DFT results

[r2SCAN] c-silicon, aluminum-hydrogen pair (Al_Si–H_i), charge 0, Cs symmetry, local vibrational mode: the highest of 2, mainly a stretch of Si-H (remark: rough, as the stretch pulls hard on its neighbours): change in harmonic wavenumber upon deuteration at the defect's H site = -641.8 cm-1, harmonic isotopic frequency ratio ω_H/ωD (D substituted for the H atom of the defect) = 1.401
[r2SCAN] β-Si3N4 [P63/m], Ge on Si's site next to interstitial H, charge +1, C1 symmetry, local vibrational mode: the highest of 4, mainly a stretch of N-H (remark: rough, as the stretch pulls hard on its neighbours): change in harmonic wavenumber upon deuteration at the defect's H site = -659.5 cm-1, harmonic isotopic frequency ratio ω_H/ωD (D substituted for the H atom of the defect) = 1.362, harmonic wavenumber shift Δν for ¹⁵N-for-¹⁴N substitution at one nitrogen atom 1.07 Å from the defect's hydrogen = -5.6 cm-1